First-principles data

Formula, System, Theory, Remark, Transition-state energy relative to the adsorbed state [eV], Saddle-point energy relative to the separated reactants [eV], "Ea,rev (from adsorbed products) [eV]", "max(Ej − Ei) over all states i and later states j of the reaction path, including the desorbed state [eV]"
α-cristobalite SiO2(101) with 4.9 single Si-OH groups per nm², "reaction O-Mn(EtCp)* + H2O + H2O → O-Mn(OH)* + EtCpH + H2O (co-reactant's ligand exchange; following O-H* + Mn(EtCp)2 → O-Mn(EtCp)* + EtCpH; the grafted Mn is bonded to one O and one OH of the surface), slab model with a 1.63 nm² lateral cell", r²SCAN+rVV10, this method missed its lab check on barriers, 1.02, -0.77, 0.90, 2.01